Computed values

Q: What does DD-r²SCAN give for substitutional N on the O site in C-type Y2O3 (N↑ − N↓ equivalent to 1 μB at q = +4 and 2 μB at q = +3, higher-lying local minimum at q = +3) (remark: it has rearranged away from the named sites; one charge is never the lowest (negative U); such values missed their lab check)?
A: The full width at half maximum of the emission band at 0 K for electron capture at charge +4 is 0.50 eV.

Task: estimate the G0W0@ωB97X-D3(BJ)//ωB97X-D3(BJ) result for gaseous Mo(NtBu)2Br (name: bromobis(tert-butylimido)molybdenum) (remark: not checked against measurements).
Answer: binding energy of occupied level 7 counted down from the HOMO, degenerate levels counted once 10.7 eV, binding energy of occupied level 8 counted down from the HOMO, degenerate levels counted once 11.7 eV, binding energy of occupied level 9 counted down from the HOMO, degenerate levels counted once 12.0 eV, binding energy of occupied level 10 counted down from the HOMO, degenerate levels counted once 12.5 eV, binding energy of occupied level 11 counted down from the HOMO, degenerate levels counted once 13.0 eV and binding energy of occupied level 12 counted down from the HOMO, degenerate levels counted once 13.3 eV

Task: estimate the r2SCAN result for an O atom (neighbours In at 2.06 Å (which has 6 O), In at 2.06 Å (6 O), In at 2.13 Å (6 O); 3.76 Å from the defect) at interstitial H (charge -1; as H on metal; nearest metals Ga at 1.5 Å, In at 2.3 Å, Ga at 3.4 Å, Ga at 3.7 Å and Zn at 3.8 Å) in amorphous In-Ga-Zn oxide (In:Ga:Zn = 3:2:1) (remark: not checked against measurements; a learned potential made the glass; usually not the lowest form at this charge; includes a lasting rearrangement of the glass; without the cell's charged background, about 0.2 eV higher per unit of positive charge; with the core hole its sign may differ).
Answer: initial-state oxygen 1s core-electron binding energy minus its mean value in the film without defects -0.87 eV and O 1s BE shift (initial state only, same atom, defective minus pristine) -0.66 eV

Task: estimate the binary-encounter-Bethe (BEB) theory on G0W0 levels//ωB97X-D3(BJ) result for gaseous PCl2 (name: phosphorus dichloride) (remark: not checked against measurements).
Answer: position of the maximum in the electron ionisation cross-section 65 eV

Task: estimate the DD-r²SCAN result for substitutional Y on the La site neighboring substitutional F on the O site in hexagonal La2O3 [P-3m1] (energetically preferred configuration in each charge state) (remark: not checked against measurements).
Answer: P_min (q = +1, EF at VBM), lowest principal value of the elastic dipole tensor Pij (P > 0 for expansion) -4.5 eV, intermediate principal double-force moment of the defect (elastic dipole, positive = expansive), charge +1, Fermi level at the top of the valence band -3.6 eV and maximum eigenvalue of the elastic dipole tensor Pij for q = +1 and EF = E_VBM (positive = expansive) -2.7 eV

Task: estimate the r²SCAN+rVV10 result for the reaction O-H* + SiH3Me → O-SiH2Me* + H2 (first ligand exchange) on α-cristobalite SiO2(101) slab with 4.9 single Si–OH groups per square nanometer of surface (1.63 nm² surface cell).
Answer: dTS(H-H) for the new bond 1.20 Å, saddle-point distance R(Si···O) of the bond formed in the reaction 1.87 Å, TS bond length of the scissile O-H bond 1.10 Å, TS bond length of the scissile Si-H bond 1.68 Å and lower limit of the transition-state imaginary vibrational frequency 1025 cm-1

Task: estimate the RPBE + transition-state theory with a kT/h prefactor result for a Si dangling bond backed by two C and one O near the interface of SiO2 on the (001) face of 3C-SiC (0.8 Å into the 3C-SiC from interface 1, total charge 0, reaction: Si• + HF → Si-F + H) (remark: one path at one site in one model; the released atom ends up bonded, not free; not checked against measurements).
Answer: log10 of the ZPE-corrected forward rate constant in s⁻¹ at 125 °C -7.8 and log10 of the ZPE-corrected forward rate constant in s⁻¹ at 400 °C 0.9

Task: estimate the r2SCAN result for a Zn atom (bonded to 4 O; 3.92 Å from the defect) at an O vacancy holding one H (charge -1; as H on metal; the missing O was bonded to 4 In; nearest metals In at 1.7 Å, In at 2.4 Å, In at 2.4 Å, In at 2.8 Å and Zn at 3.4 Å) in amorphous In-Zn mixed oxide with a molar In-to-Zn ratio of 5:1 (remark: not checked against measurements; a learned potential made the glass; metals trap two of the electrons, and in HSE06 such forms are almost never as stable as charge +1; without the cell's charged background, about 0.2 eV higher per unit of positive charge; with the core hole its sign may differ).
Answer: initial-state zinc 1s core-electron binding energy minus its mean value in the film without defects 0.22 eV and Zn 1s BE shift (initial state only, same atom, defective minus pristine) 0.04 eV

Q: What does r2SCAN give for antiferroelectric orthorhombic (Pbca) Hf0.5Zr0.5O2 doped with nitrogen at 3.12% of the anion sites and compensated by vacancies at 1.56% of the oxygen sites (εxx = εyy = -2% referred to the polar phase's (111) plane, this phase's own lowest-energy orientation, one SQS realization, Hf16Zr16O61N2) (remark: not checked against measurements)?
A: The shortest pseudocubic lattice parameter is 5.014 Å, the intermediate edge length of the pseudocubic cell is 5.063 Å and the longest pseudocubic lattice parameter is 5.212 Å.

Task: estimate the HSE06 result for an O atom (bonded to 3 In at 2.06 to 2.19 Å and 1 Zn at 2.13 Å; 3.3 Å from the defect's centre; 5.1 Å into the amorphous InGaZnO4 from the interface) at an O vacancy with added N (charge -1; 2.5 Å into the amorphous InGaZnO4 from the interface) in a stack of amorphous Al2O3 on amorphous InGaZnO4 (remark: one small model of the interface; includes a wider rearrangement of the stack).
Answer: IAO partial charge on O in the ground state -0.93 e

Task: estimate the PBE0-D3(BJ) on r²SCAN+rVV10 geometries result for the reaction In-O + CH3OH → In-OCH3 + H-O of one molecule with one In-O bond in vitreous In2O3 (attack on In bonded to 6 O, cleaving one typical 2.05 Å bond to O that links 3 In, at 102° and 130° to that bond) (remark: a learned potential made the glass; the molecule falls apart with no barrier; the attacked bond doesn't fully break).
Answer: calculated product-state energy gap of the cell at the Gamma point 2.60 eV

Q: What does optB88-vdW//rev-vdW-DF2 give for CH2C adsorbed on Al/Rh-terminated RhAl(110) precovered with 15.8 Al per nm² (1.01 nm² cell) (remark: the same calculation in rev-vdW-DF2 missed its lab check on clean surfaces; the surface itself rearranges)?
A: The formation energy with CH4(g) and H2(g) as reference states is 2.01 eV and the ΔE_ads relative to the clean surface (positive = weaker adsorption) is -0.64 eV.

Task: estimate the G0W0@ωB97X-D3(BJ)//ωB97X-D3(BJ) result for gaseous IrH2F (name: fluorodihydridoiridium) (remark: not checked against measurements).
Answer: binding energy of occupied level 1 counted down from the HOMO, degenerate levels counted once 9.7 eV, binding energy of occupied level 2 counted down from the HOMO, degenerate levels counted once 10.2 eV, binding energy of occupied level 3 counted down from the HOMO, degenerate levels counted once 13.5 eV, binding energy of occupied level 4 counted down from the HOMO, degenerate levels counted once 13.7 eV, binding energy of occupied level 5 counted down from the HOMO, degenerate levels counted once 14.6 eV and binding energy of occupied level 6 counted down from the HOMO, degenerate levels counted once 15.5 eV

Q: What does r²SCAN + Kubo-Greenwood on PBEsol geometries give for randomly placed I atoms on W sites in W [Im-3m] (6.0 per 100 lattice sites, atoms at rest, averaged over directions) (remark: spin-orbit coupling, which is left out, would probably raise it)?
A: The ρ0 is 60.6 μΩ·cm and the specific residual resistivity of the defects ρ0/c is 10 μΩ cm per % of sites.

Q: What does rev-vdW-DF2 give for the reaction Ru(C6H6)(tmm)* → Ru(CH2C(CH)CH2)(C6H6)* + H* on Ru(0001) precovered with 10.1 O per nm² (1.59 nm² cell, tmm: trimethylenemethane) (remark: this method missed its lab check on clean surfaces' barriers; any barrier to entering the layer is left out)?
A: The energy of the activated complex relative to the reactant in the gas phase is 0.03 eV.

Q: What does rev-vdW-DF2//r²SCAN+rVV10 give for WCl5 adsorption on GaN(0001) covered by OH on 0.75 and H2O on 0.25 of the top Ga atoms (0.95 intact molecules per nm²) (remark: not checked against measurements; the slab has an unscreened polarization field; the surface is metastable, as it has a lower form; at best metastable, as a reacted form is lower in r2SCAN+rVV10; a bond of the surface opens)?
A: The adsorption energy (negative if bound) is -1.84 eV.